First-principles data

[rev-vdW-DF2//r2SCAN+rVV10] (110)-oriented silicon in which every top surface atom carries one H atom, etch step (*Si)Si(OH)3 + H2O(g) → *SiH + Si(OH)4(g) (H2O breaking the last Si-Si back bond; once the site has reacted with 2 H2O), cell area 1.25 nm² (remark: not checked against measurements): adsorption energy E_ads before reaction (negative = exothermic) = -0.47 eV
[B2GP-PLYP-D3(BJ)//ωB97X-D3(BJ)] gas-phase dissociation RuH(iPr-amd)(CO)2 → RuH(CO)2 + iPr-amd, iPr-amd: N,N'-diisopropylacetamidinato (remark: not checked against measurements): 0 K bond dissociation energy = 4.70 eV
[r2SCAN+rVV10] clean (0001) surface of the β polymorph of Si3N4, gain peak (mostly the antisymmetric C-H stretch of CH3 bonded to N; the lower in wavenumber of 2 such) in the infrared difference spectrum (after less before, reacting groups only, field normal to the surface, 20 cm-1 line width) of the step SiMe3(NMe2) → SiMe3* + NMe2*, 1.5 nm² surface cell (remark: such values missed their lab check in r2SCAN+rVV10; the product may have lower forms): ω_harm = 3028 1/cm
[r2SCAN] monoclinic ZrO2, complex of a Si substitutional on Zr and a Ga substitutional on Zr, charge -1, atom: Ga with 6 O at 1.92 to 2.09 Å, part of the defect: ground-state Bader charge of Ga = 2.00 e
[RPBE//r2SCAN+rVV10] otherwise clean GaSb(110) surface, reaction AsH2C(CH3)3(g) + CH3* → AsHC(CH3)3* + CH4(g) (exchange with a surface group; the molecule's H atom bonds to the surface group's C atom, and the rest of the molecule stays on the surface) at a surface Ga atom, H bonded to a neighbouring Sb, A = 1.58 nm² per cell (remark: not checked against measurements): energy barrier measured from the adsorbed state = 1.30 eV, relative energy of the transition state (zero = separated reactants) = 1.24 eV, reverse reaction barrier relative to the adsorbed product state = 1.60 eV
[RPBE on rescaled r2SCAN geometries] RuAl [Pm-3m], free-standing 1.12 nm thick (111) film, 13 atomic layers, both faces Al-terminated, with 6.5 O atoms/nm² adsorbed in an ordered layer on the top face, 300 K, current along [10-1] (remark: not checked against measurements): width-normalised Sharvin conductance GSh/W = 10.9 G₀/nm, specific ballistic conductance Gb/A = 0.742 ×10¹⁵ S/m², ballistic conductance per area normalized to the bulk value = 0.559, electrical conductivity normalized to the bulk value for the same constant relaxation time = 0.301, ballistic conductance relative to the clean film along the same crystal direction = 1.06
[PBEsol ΔSCF on r2SCAN+rVV10 geometries] pristine W(110), S atom (bonded to H and C, and to 2 W of the surface) of intact adsorbed BuSH, at a coverage of 0.88/nm² (remark: its lab check passed, but had no case like this; at best metastable, as a reacted form is lower): S 2p3/2 core-level binding energy relative to EF (calibrated against one experimental peak) = 164.06 eV
[r2SCAN] Fe at the Cu(111)/TaN(0001) coincidence interface with Ta-terminated WC-type TaN, solute replacing the most compressed Cu atom, one per 0.66 nm², 4:3 surface-cell coincidence, 30° rotation, strain on TaN -0.6% and -0.6% (remark: not checked against measurements; an idealized interface, with no sites tried inside the TaN): segregation energy from substitutional solution in bulk copper (negative when the solute is bound) = -0.08 eV